First-principles data

Cu₂ScCaGe₂ (P3̄m1, no. 164), (112̄0) slab, 8.4 Å film / HSE03 (remark: doubtful: it includes the strain energy of another functional's geometry) / surface energy per unit area 1.28 J/m^2